{"compound": "amorphous In-Ga-Zn oxide (In:Ga:Zn = 2:3:1)", "system": "O atom (bonded to 1 In and 2 Ga; to 2 In and 2 Ga without the defect; 1.83 Å from the defect) at an O vacancy (charge +2; the missing O was bonded to 2 In and 2 Ga; nearest metals Ga at 2.2 Å, In at 2.4 Å, In at 2.5 Å, Ga at 3.0 Å and Ga at 3.3 Å)", "method": "r2SCAN", "remark": "not checked against measurements; a learned potential made the glass; without the cell's charged background, about 0.2 eV higher per unit of positive charge; with the core hole its sign may differ", "initial-state O 1s core-level shift (CLS) from the mean O binding energy in the defect-free film [eV]": 0.41, "O 1s binding energy shift in the initial-state approximation, relative to the same atom without the defect [eV]": 0.39}
{"compound": "amorphous In-Ga-O with In:Ga = 1:5", "system": "In atom (bonded to 6 O; 4.00 Å from the defect) at an O vacancy holding one H (charge -1; as H on metal; the missing O was bonded to 3 Ga; nearest metals Ga at 1.6 Å, Ga at 1.8 Å, Ga at 2.5 Å, Ga at 3.4 Å and Ga at 3.6 Å)", "method": "r2SCAN", "remark": "not checked against measurements; a learned potential made the glass; metals trap two of the electrons, and in HSE06 such forms are almost never as stable as charge +1; without the cell's charged background, about 0.2 eV higher per unit of positive charge; with the core hole its sign may differ", "initial-state In 1s core-level shift (CLS) from the mean In binding energy in the defect-free film [eV]": -0.77, "In 1s binding energy shift in the initial-state approximation, relative to the same atom without the defect [eV]": -0.20}
{"compound": "adsorbate-free Si(100) with buckled Si-Si dimers in a p(2×2) arrangement", "system": "Si atom (in C4H12NSi; bonded to 2 H and N, and to Si of the surface) of reacted SiH2(NEt2)2 (split into C4H12NSi (on Si) and C4H10N (on Si)), adsorbed at a surface density of 0.42 × 10¹⁴ per cm²", "method": "PBEsol ΔSCF on r²SCAN+rVV10 geometries", "remark": "its lab check passed, but had no case like this; other products may be lower", "Si 2p3/2 core-level binding energy (CLBE, from the surface's pre-adsorption vacuum level, aligned to one measured peak) [eV]": 106.05, "Si 2p3/2 relative binding energy (substrate line set to zero) [eV]": 1.71}
{"compound": "bimolecular oxidative-addition reaction between CuCl(g) and HBr(g) producing CuHBrCl(g)", "method": "transition-state theory with Eckart tunneling on CCSD(T)//ωB97X-D3(BJ)", "remark": "the same calculation in ωB97M-V missed its lab check on rates; needs a change of spin, so may be far slower; may be far slower at low pressure; a path in another spin may be far faster; its basis overbinds saddles with such heavy atoms, so the barrier is probably too low", "log10(k∞/cm³ molecule⁻¹ s⁻¹) at 100 °C on the triplet surface": -44.6, "log10(k∞/cm³ molecule⁻¹ s⁻¹) at 200 °C on the triplet surface": -37.5, "log10(k∞/cm³ molecule⁻¹ s⁻¹) at 300 °C on the triplet surface": -32.8, "log10(k∞/cm³ molecule⁻¹ s⁻¹) at 400 °C on the triplet surface": -29.5}
{"compound": "bare Cu(100)", "system": "C atom (in C5MoO5; bonded to O and Mo, and to Cu of the surface; one of 4 alike) of reacted Mo(CO)6 (split into C5MoO5 (on Cu) and CO (on Cu)), coverage 0.99 per nm²", "method": "r²SCAN ΔSCF on r²SCAN+rVV10 geometries", "remark": "not checked against measurements; other products may be lower", "C 1s core-level shift (work function of the adsorbate-free surface added) with respect to C bound to O and Mo in gaseous molybdenum hexacarbonyl [eV]": -2.84, "initial-state part of the C 1s shift (relative to C bonded to O and Mo in gaseous hexacarbonylmolybdenum, after adding the adsorbate-free surface's work function) [eV]": -0.16, "final-state (screening) part of the C 1s shift (relative to C bonded to O and Mo in gaseous hexacarbonylmolybdenum, after adding the adsorbate-free surface's work function) [eV]": -2.68}
{"compound": "[La(C2H3O2)(OH)(H2O)7]+ in aqueous media", "system": "capped square antiprismatic, singlet, ligand bound by 1 carboxyl O; ligand, in any protonation state: acetate", "method": "B3LYP-D4/C-PCM with 12 explicit outer waters", "average bond distance between La and the carboxyl O of the ligand [Å]": 2.674, "d_avg(La–OH) [Å]": 2.526, "average La–OH₂ bond length [Å]": 2.696, "hydrogen-bond number NHB (donor: solute, acceptor: outer waters)": 12, "no. of H-bonds accepted from outer H₂O": 8}
{"compound": "the reaction CH3N(CH3)CH2CHN(CH3)CH3* → CH3N(CH3)CHCH2* + N(CH3)2* on Al-terminated NiAl(100)", "method": "RPBE//rev-vdW-DF2", "transition-state energy relative to the adsorbed reactant [eV]": 0.72}
{"compound": "wolfram", "space_group": "Pm-3n", "system": "substitutional Pt, most favorable crystallographically distinct site", "method": "r2SCAN", "net Bader charge of platinum [e]": -1.55, "Pt site moment, m(Pt) [μ_B]": 0, "relaxation volume [Å³]": -2.0, "minimum Pt-W distance [Å]": 2.83}
{"compound": "cubic rocksalt (B1) ZnO with sodium and indium substituting 4.17% and 4.17% of the cations, respectively", "system": "no applied stress, one SQS realization with cell contents Zn44Na2In2O48", "method": "r²SCAN+rVV10", "average effective coordination number of O": 5.9, "average bond length of O [Å]": 2.135}
{"compound": "heavily germanium-doped BAs (F-43m, 1.1×10²¹ dopant atoms/cm³ on 3.12% of the boron sites)", "system": "without spin-orbit coupling, periodic arrangement of neutral dopant atoms, undoped bulk r2SCAN cell dimensions", "method": "TASK on r²SCAN geometries", "remark": "not checked against measurements", "Fermi level relative to the conduction band minimum in the rigid-band model of the undoped host with the same number of electrons [eV]": 0.313, "density of states at EF with the host bands unperturbed and EF shifted to give the same electron concentration [per eV per cm³]": 6.2e+21}
{"compound": "gas-phase ion-pair formation e⁻ + Ta(vinyl)Cl4 → Ta(vinyl)Cl3⁺ + Cl⁻ + e⁻", "method": "CCSD(T)//ωB97X-D3(BJ)", "remark": "not checked against measurements", "thermodynamic threshold energy at 0 K [eV]": 7.05}
{"compound": "bare monoclinic HfO2(-111)", "system": "etch step *HfBr + HBr(g) → *HfBr-Br + H (on 1 O), where Br is shared with Hf (HBr splitting its H-Br bond; once the site has reacted with 1 HBr), 1.31 nm² cell", "method": "rev-vdW-DF2//r²SCAN+rVV10", "remark": "not checked against measurements; other bonds change too; the product isn't quite the equation's", "reaction energy ΔEr from the isolated reactants to the product [eV]": -0.78}
{"compound": "amorphous Al2O3 on amorphous InGaZnO4", "system": "O atom (bonded to 1 Zn at 1.94 Å and 3 In at 2.13 to 2.21 Å; 3.2 Å from the defect's centre; 3.0 Å into the amorphous InGaZnO4 from the interface) at an O vacancy with added N (charge -1; 0.1 Å into the amorphous InGaZnO4 from the interface) in a stack", "method": "HSE06 ΔSCF", "remark": "atoms' shifts narrowly missed their lab check; one small model of the interface; includes a wider rearrangement of the stack", "EB(O 1s, with defect) − EB(O 1s, same atom without defect) [eV]": -0.22}
{"compound": "hexafluoroacetylacetonate (hfac*) + O* → CF3C(O)CC(CF3)O* + OH* on Rh(100)", "system": "hfac: hexafluoroacetylacetonate", "method": "optB88-vdW//rev-vdW-DF2", "remark": "the same calculation in rev-vdW-DF2 missed its lab check; the barrier may be too low, as DFT didn't follow the whole path", "ETS − EIS, with the reactants adsorbed separately as the initial state [eV]": 1.22}
{"compound": "dissociative electron attachment to GaCl2(hexafluoroacetylacetonate) in the gas phase, giving GaCl2 + the hexafluoroacetylacetonate anion", "system": "hfac: hexafluoroacetylacetonato", "method": "ωB97M-V//ωB97X-D3(BJ)", "remark": "not checked against measurements", "thermodynamic threshold energy at 0 K [eV]": 0.36}
{"compound": "the aqueous cleavage of the Si-Si bond of SiF3-SiH2OH (a cluster model of silicon) by HF", "system": "3 further explicit waters, etchant at 1 mol/L, associative path", "method": "DLPNO-CCSD(T)/CBS//B3LYP-D4 plus ωB97M-V/SMD solvation", "remark": "this method missed its lab check; the change with temperature is unreliable", "log10 of the Eyring rate constant per bond (s⁻¹) at 80 °C and 1 M etchant": -3.0}
{"compound": "magnesium substituting for silicon at the (211) twin boundary in C11b WSi2", "system": "areal solute density 1/0.85 nm⁻²", "method": "r2SCAN", "remark": "not checked against measurements", "Rice-Wang change in work of separation per solute atom, solute at its most stable site on either fracture surface (negative if embrittling) [eV]": 0.72, "ΔW_sep (solute at its lowest-energy fracture-surface site) [J m⁻²]": 0.13, "E(solute at its most stable site on either fracture surface) − E(solute substituted in bulk WSi2) [eV]": -0.48}
{"compound": "diamond-cubic germanium", "system": "lattice vacancy next to a lattice vacancy, ground-state configuration in each charge state", "method": "DD-r²SCAN", "remark": "the spin is unsure", "lowest diagonal component of the elastic dipole tensor in its principal axes, for charge state -3 and a Fermi level at the valence band edge (positive if it swells the crystal) [eV]": -17.8, "intermediate principal component of the defect elastic dipole in charge state -3, Fermi energy at the valence-band maximum, positive for a defect that expands the host [eV]": -10.7, "elastic dipole tensor, max. principal value (q = -3, EF at VBM, > 0 for expansion) [eV]": -8.9}
{"compound": "8-formula-unit SrZrO3 perovskite supercell with 1 Mg substituted for Sr", "system": "at zero stress, Pm phase, pseudocubic a ≤ b ≤ c, monodomain, 0 K, strain held fixed", "method": "PBEsol", "remark": "the same calculation in r2SCAN+rVV10 missed its lab check; the cell is polar, so this may be a frozen ferroelectric's response", "average total (electronic + ionic) dielectric constant": 32.7, "εs along a": 33.1, "static κ along the b axis": 33.9, "static permittivity parallel to the c axis": 31.3}
{"compound": "interstitial H near the Si3N4/GaN interfaces on both polar faces", "system": "2.7 Å into amorphous Si3N4 from interface 1, Ga face (0001) of GaN against Si3N4, bonded to 1 N at charge +2 and to 1 Si at charge -1", "method": "HSE06", "remark": "one site in one model; one charge is only metastable; the defect moves or rebonds away from this site; the H stays a proton, with its electrons on the stack's own atoms; this method missed its lab check; includes rebonding", "position of the vertical 0 → +1 level above the top of the valence band of GaN [eV]": 1.22, "lattice relaxation energy following the vertical 0 → +1 transition [eV]": 2.06, "ΔQ = (Σ mi ΔR_i²)^½ between charge states +1 and 0 [amu^½ Å]": 11.5}
{"compound": "Si0.5Ge0.5(100), with OH on each dimer's Si and H on its Ge, on alternate sides of the row", "system": "band of the antisymmetric N-C stretch of CH3 bonded to N (3 modes per cell) at the reacting site after the step O-H* + Hf(NMe2)4 → O-Hf(NMe2)3* + HNMe2, 1.2 nm² cell", "method": "r²SCAN+rVV10", "remark": "one random arrangement of the alloy; the product may have lower forms", "harmonic band position averaged over modes with intensities as weights [cm-1]": 1184}
{"compound": "elemental silver", "space_group": "Fm-3m", "system": "substitutional Os on the Ag site at the 1/2⟨110⟩ edge dislocation, Burgers vector b = 1/2⟨110⟩, ξ = ⟨112⟩, glide on (111), linear defect density of 1 per 9.9 Å", "method": "RPBE on PBEsol geometries", "remark": "the same calculation in r2SCAN missed its lab check", "defect–dislocation binding energy, positive for attraction [eV]": 0.01}
{"compound": "luzonite-type AlGa3As4", "system": "Li atom occupying an Al lattice site, ordered alloy, chemical potentials referenced to the elemental phases", "method": "HSE06", "remark": "not converged with the cell's size; not checked against measurements", "energy of formation for net charge -1 with the electron chemical potential at the VBM [eV]": 2.66}
{"compound": "4H-carborundum", "space_group": "P63mc", "system": "Ti atom occupying a C lattice site, 4H, Ti_C(h) in an off-center, vacancy–interstitial-complex-like geometry, charge +1, 1 unpaired electron", "method": "r2SCAN", "shortest Ti–Si distance among the neighbors of Ti and of its initial site [Å]": 2.19, "Ti–Si bond-stretching force constant (closest Si atom among the neighbours of Ti and of its original site) [eV/Å²]": 17.0, "interatomic distance from Ti to each of its 2 nearest C among the neighbours of Ti and of its original site [Å]": 2.19, "Ti–C stretching force constant for the 2 nearest C atoms among the neighbors of Ti and of its initial site [eV/Å²]": 7.3, "d(Ti–Si) for the 2nd–3rd closest Si neighboring Ti or its starting site [Å]": 2.30, "longitudinal force constant between Ti and each of the 2nd to 3rd nearest Si atoms neighboring it or its starting site [eV/Å²]": 12.5}
{"compound": "reaction of the OH⁻ anion with InCl2(H2O)–NHIn(OH)2(H2O) (model compound for InN) that cleaves the In–N linkage in water", "system": "extra explicit H2O: 3, etchant: 1 mol/L, reaction type: hydrolysis", "method": "PBE0-D3(BJ)/SMD//B3LYP-D4", "remark": "this method missed its lab check; the change with temperature is unreliable; the metal has fewer neighbors than in many solids, so may react far more easily than its film; the metal may hold too few waters; ωB97M-V's barriers on metals are below measured ones; forms with a further bridge, which can be much lower, were left out", "log10 of the Eyring rate constant per bond (s⁻¹) at 80 °C and 1 M etchant": 4.7}
{"compound": "the aqueous cleavage of the Sc-N bond of ScCl2(H2O)-NHSc(OH)2(H2O) (a cluster model of ScN) by water", "system": "3 further explicit waters, in pure water, hydrolysis", "method": "LC-ωPBE-D3(BJ)/SMD//B3LYP-D4", "remark": "this method missed its lab check; the metal has fewer neighbors than in many solids, so may react far more easily than its film; the metal may hold too few waters; ωB97M-V's barriers on metals are below measured ones; forms with a further bridge, which can be much lower, were left out", "activation free energy at 25 °C (largest rise from the reactants or any earlier minimum) [kJ mol⁻¹]": 64.0, "log10 of the per-bond transition state theory rate in s⁻¹ at 25 °C in pure H2O": 1.6}
{"compound": "rutile magnesium difluoride", "space_group": "P42/mnm", "system": "Mn atom occupying a Mg lattice site", "method": "r²SCAN with HSE06 band edges", "remark": "such peaks were too low in GaN; this method missed its lab check on levels", "vertical emission energy for radiative electron capture by the +1 state [eV]": 3.51}
{"compound": "the gas-phase dissociation Co(OAc)3⁺ → Co(OAc)2 + OAc⁺ (rearranged)", "method": "ωB97M-V//ωB97X-D3(BJ)", "remark": "not checked against measurements; far from the other functionals", "ΔE of dissociation at 0 K [eV]": 0.51}
{"compound": "dissociation of adsorbed Si3H8 into adsorbed SiH3SiH2SiH2 and H on CH2CHCH2-precovered Ni/Si-terminated NiSi(111) (1.7 CH2CHCH2/nm²)", "system": "cell cross-section 1.16 nm^2", "method": "harmonic transition-state theory on RPBE//rev-vdW-DF2", "remark": "the saddle has no imaginary mode on a rigid slab; any barrier to entering the layer is left out; the saddle is mainly another motion than the bond's breaking", "base-10 logarithm of the reaction probability per incident gas molecule at 300 °C, if not blocked by the layer": -9.3}
{"compound": "Ru(0001), with a full layer of H in fcc hollows", "system": "recoil ejection of RuH from the surface, RuH incl. shared ligands, outward surface-normal recoil of 8.631 eV (one trajectory), 9 Ru-Ru, 2 Ru-H, 2 H-Ru surface bonds, Ru 1.04 Å below the top atom, 1.01 nm² cell, 0 K", "method": "r²SCAN molecular dynamics", "polar angle of the outgoing velocity as the Ru comes free [°]": 2, "in-plane kinetic energy of Ru on leaving the surface [eV]": 0.00, "slab kinetic energy as the Ru atom clears the surface [eV]": 0.17, "maximum atomic displacement in the slab as the Ru atom clears the surface [Å]": 0.26}
{"compound": "amorphous Ga-Zn-O with Ga:Zn = 1:1", "system": "O atom (bonded to 2 Ga and 1 Zn; 3.45 Å from the defect) at an O vacancy (charge 0; the missing O was bonded to 3 Ga; nearest metals Ga at 1.6 Å, Ga at 1.7 Å, Ga at 2.4 Å, Zn at 3.0 Å and Zn at 3.4 Å)", "method": "r2SCAN", "remark": "such values missed their lab check; a learned potential made the glass", "¹⁷O quadrupole coupling constant (C_Q) [MHz]": 4.80, "asymmetry ηQ of the quadrupole coupling tensor": 0.03}
{"compound": "hydroxylated α-Al2O3(0001), with 15.3 bridging OH per nm²", "system": "reaction O-H* + In(NMe2)3 → O-In(NMe2)2* + HNMe2 (first ligand exchange), slab area 1.37 nm² per cell", "method": "transition-state theory on HSE06-D3(BJ)//r²SCAN+rVV10", "remark": "r2SCAN+rVV10 missed its lab check on barriers; a barrierless path may exist; the products lie above the transition state", "log10 surface reaction rate constant (s⁻¹, from the adsorbed state, 100 °C)": 7.3, "log10 surface reaction rate constant (s⁻¹, from the adsorbed state, 200 °C)": 8.5, "log10 surface reaction rate constant (s⁻¹, from the adsorbed state, 300 °C)": 9.2, "log10 surface reaction rate constant (s⁻¹, from the adsorbed state, 400 °C)": 9.8}